r2SCAN meta-GGA run on B2 Pu1 Ru1 [No. 62] finished: B quadrupolar coupling constant CQ (absolute value) = 0.354 MHz, B NQR frequency ν_NQR (highest line) = 0.184 MHz
r2SCAN+rVV10 run on Br1 Cu2 I1 [No. 122] finished: I quadrupolar coupling constant CQ (absolute value) = 37.4 MHz, I NQR frequency ν_NQR (highest line) = 11.2 MHz, zz component of the Br electric-field-gradient tensor in its principal axis system = 2.30 ×10²¹ V/m², electric field gradient asymmetry η at the bromine nucleus = 0.00, Br quadrupolar coupling constant CQ (absolute value) = 17.2 MHz, Br NQR frequency ν_NQR (highest line) = 8.60 MHz
r2SCAN meta-GGA run on Li6AmO6 [R-3m] finished: O quadrupolar coupling constant CQ (absolute value) = 3.32 MHz, O NQR frequency ν_NQR (highest line) = 0.976 MHz
r2SCAN meta-GGA run on Bi1 Ir1 Sb1 [No. 14] finished: Sb quadrupolar coupling constant CQ (absolute value) = 251 MHz, Sb NQR frequency ν_NQR (highest line) = 72.0 MHz